Calculated properties

- α-GaN, gallium vacancy defect (Vac_Ga), charge -1, spin 1, about Cs symmetry, nucleus: Ga with 4 N at 1.92 to 1.95 Å, 1.92 Å from the atom with the most spin, mean of 4 alike: PBEsol on HSE06 geometries (remark: the isotropic part lacks core polarization) ⁶⁹Ga isotropic hyperfine coupling -40.5 MHz, ⁶⁹Ga anisotropic hyperfine parameter b (A∥ = a + 2b) 0.41 MHz
- beta-Ga₂O₃ (C2/m), hydrogen-vacancy pair (Hᵢ–Vac_Ga), charge -1, spin 1/2, on the Ga site with 4 O at a mean 1.84 Å, about Cs symmetry, nucleus: Ga with 4 O at 1.82 to 1.86 Å, 4.27 Å from the atom with the most spin: DD-PBE0 on HSE06 geometries (remark: the isotropic part lacks core polarization) ⁶⁹Ga isotropic hyperfine coupling -3.87 MHz, ⁶⁹Ga anisotropic hyperfine parameter b (A∥ = a + 2b) 0.38 MHz
- GaInO₄Zn (P2/m), vacancy-aluminum pair (Vac_Zn–Al_Zn), Ga and Zn ordered in rows, charge 0, spin 1/2, about C1 symmetry, nucleus: Ga with 5 O at 1.87 to 2.17 Å, 1.9 Å from the atom with the most spin: DD-PBE0 on HSE06 geometries (remark: this charge is never the stable one; the isotropic part lacks core polarization) ⁶⁹Ga isotropic hyperfine coupling -98.3 MHz, ⁶⁹Ga anisotropic hyperfine parameter b (A∥ = a + 2b) -1.25 MHz
- zinc-blende AsGa (F4̄3m), hydrogen-vacancy pair (Hᵢ–Vac_Ga), charge 0, spin 1, about Cs symmetry, nucleus: Ga with 4 As at 2.44 to 2.47 Å, 2.44 Å from the atom with the most spin, mean of 2 alike: r2SCAN on HSE06 geometries (remark: the ground state is unsure; the isotropic part lacks core polarization; in a test radical the isotropic part was over 25% off the all-electron value) ⁶⁹Ga isotropic hyperfine coupling -21.7 MHz, ⁶⁹Ga anisotropic hyperfine parameter b (A∥ = a + 2b) 1.60 MHz